DFT results

- the gas-phase reaction PtMe2(PMe3)2 → PtMe(PMe3)2 + Me: r²SCAN-D4//PBE0-D3(BJ) (remark: not checked against measurements) reaction enthalpy for bond cleavage at 298 K 258.4 kJ/mol
- gas-phase reaction GeH2(NMe2)2 → GeH(NMe2)2 + H: CCSD(T)//PBE0-D3(BJ) reaction enthalpy for bond cleavage at 298 K 343.3 kJ/mol
- the gas-phase reaction Zr(GeH3)Cl3 → ZrCl3 + GeH3: CCSD(T)//PBE0-D3(BJ) (remark: not checked against measurements) reaction enthalpy for bond cleavage at 298 K 230.0 kJ/mol
- gas-phase reaction SiH3(OEt) → SiH3 + OEt: ωB97M-V//PBE0-D3(BJ) (remark: not checked against measurements) reaction enthalpy for bond cleavage at 298 K 457.7 kJ/mol, ΔGr at 298 K and 1 bar 407 kJ/mol, ΔGr at 500 K and 1 bar 370 kJ/mol, ΔGr at 700 K and 1 bar 334 kJ/mol
- gas-phase reaction Co(CO)2(NO)(PEt3) → Co(CO)2(NO) + PEt3: ωB97M(2)//PBE0-D3(BJ) (remark: this method missed its lab check; the functionals disagree widely; far from the other functionals) reaction enthalpy for bond cleavage at 298 K 311.6 kJ/mol
- gas-phase reaction Ca(guan)2 → Ca(guan) + guan, guan: N,N'-diisopropyl-2-dimethylamidoguanidinato: ωB97M-V//PBE0-D3(BJ) (remark: not checked against measurements) reaction enthalpy for bond cleavage at 298 K 431.4 kJ/mol, ΔGr at 298 K and 1 bar 366 kJ/mol, ΔGr at 500 K and 1 bar 319 kJ/mol, ΔGr at 700 K and 1 bar 272 kJ/mol
- gas-phase reaction ReEt(CO)5 → ReEt(CO)4 + CO: PBE0-D3(BJ) (remark: not checked against measurements) reaction enthalpy for bond cleavage at 298 K 127.4 kJ/mol, ΔrS(298 K, 1 bar) 135 J/(mol K)
- gas-phase reaction TaO(NH2)3 → TaO(NH2)2 + NH2: PBE0-D3(BJ) (remark: not checked against measurements; a structure keeps a stray imaginary mode) reaction enthalpy for bond cleavage at 298 K 418.4 kJ/mol, ΔrS(298 K, 1 bar) 160 J/(mol K)